compound & case & method & remark & energetically favored charge state with the Fermi level at the top of the valence band of amorphous InGaZn$_{4}$O$_{7}$ [e] & thermodynamically stable charge state for E$_{F}$ at the a-InGaZn$_{4}$O$_{7}$ CBM [e] \\
\hline
Sn substituting for Zn near the a-Al$_{2}$O$_{3}$/a-InGaZn$_{4}$O$_{7}$ interface & 0.3 Å into the amorphous Al2O3 from interface 2, at a site bonded to 3 O & HISS & one site in one model; shallow levels aren't counted & 2 & 0.00 \\
Al substituting for Hf near the a-HfO$_{2}$/a-InGaZn$_{4}$O$_{7}$ interface & 1.0 Å into the amorphous HfO2 from interface 1, at a site bonded to 5 O & HISS & one site in one model; shallow levels aren't counted & 1 & -1 \\